Q: What does DFT (LDA) give for Cu₄BP in P4/mmm?
A: The formation energy is 0.13 eV/atom.

Task: estimate the DFT-PBEsol result for AuP in Imma.
Answer: lowest Γ-point phonon frequency excluding acoustic modes (imaginary reported as negative) 48.48 1/cm

Task: estimate the DFT (r2SCAN) result for 1T-PdSe2 in P-3m1 (at 10 GPa).
Answer: average DOS within approximately ±0.2 eV of the Fermi level 0.405 states/eV per atom and mean magnitude of the group velocity on the Fermi surface 6.052 10⁵ m/s

Q: What does DFT (r2SCAN) give for CaSnTe₂ in P4/mmm (-1.5% equibiaxial strain in (001))?
A: The volume per atom is 31.7 A^3/atom.

Q: What does hybrid DFT (HSE06) give for ZnIn₂SnAs₄ in I-42m?
A: The formation energy is -0.31 eV/atom.

Q: What does DFT (r2SCAN) give for LaCoNiP₂ in I-4m2 (+1% equibiaxial strain in (001)) (remark: without LO-TO splitting)?
A: The highest Γ-point phonon frequency is 351 1/cm.

Task: estimate the DFT (r2SCAN) result for Al₄PBiSb₂ in R3m (remark: doubtful: the gap is so narrow that the bands may be inverted).
Answer: harmonic mean of the directional hole effective masses 0.157 m₀

Q: What does DFT (r2SCAN) give for cristobalite-type BAsO4 in I-4?
A: The lowest Γ-point phonon frequency excluding acoustic modes (imaginary reported as negative) is 214.4 1/cm, the directionally averaged lattice thermal conductivity κL at 300 K is 40.71 W/(m K), the lattice thermal conductivity κ⊥ (normal to c) at 300 K is 41.99 W/(m K), the lattice thermal conductivity κL along c at 300 K is 38.13 W/(m K) and the isotropic average of the lattice thermal conductivity tensor at 300 K in the absence of isotopic disorder is 40.82 W/(m K).

Task: estimate the M11 result for half-Heusler lithium zinc arsenide in F-43m (+2% strain along [110], no Poisson relaxation).
Answer: computed lowest direct bandgap 5.693 eV
When unstrained LiZnAs (F-43m) is measured, the band gap is 1.51 eV.

Q: What does WC give for Pt5Au in P4/mmm (at 5 GPa)?
A: The average DOS within approximately ±0.2 eV of the Fermi level is 1.481 states/eV per atom.

Q: What does hybrid DFT (HSE06) give for ScTiO in P4/nmm?
A: The average DOS within approximately ±0.2 eV of the Fermi level is 0.522 states/eV per atom, the polycrystalline shear modulus in the Voigt-Reuss-Hill approximation is 83.99 GPa, the polycrystalline Young's modulus (Hill) is 214.6 GPa, the C11 is 267.2 GPa, the C12 is 82.18 GPa and the C13 is 135.6 GPa.

Q: What does r2SCAN+SOC give for CdZn₄S₂Te₃ in R3m?
A: The formation energy is -0.66 eV/atom.